Compound; System; Theory; Remark; Core-level C 1s binding energy (from the vacuum level of the adsorbate-free surface, calibrated to one measured line) [eV]
SiO2(101) (α-cristobalite, single SiOH: 4.9 nm⁻²); "C atom (in C9H24HfN3O3; bonded to H, N, C and O) of the adsorbed product of the step O-Hf(NEtMe)3* + O3 → O-Hf(NEtMe)2(NMeCHMe-OOOH)* (earlier: Hf(NEtMe)4 binds at O-H and loses NEtMe as HNEtMe), θ = 0.61 nm⁻²"; r²SCAN ΔSCF on r²SCAN+rVV10 geometries; "its lab check passed, but had no case like this; the product may have lower forms"; 292.36